Calculated properties

formula & space group & case & theory & distance between P and its closest neighboring atom in the bulk [angstrom] & q_Löwdin(P), bulk [e] \\
\hline
W & Im-3m & P on W's site at the ⟨100⟩ edge dislocation, Burgers vector ⟨100⟩, line along ⟨011⟩, glide plane (011), one defect per 8.9 Å of line & DFT-PBEsol & 2.71 & -0.12 \\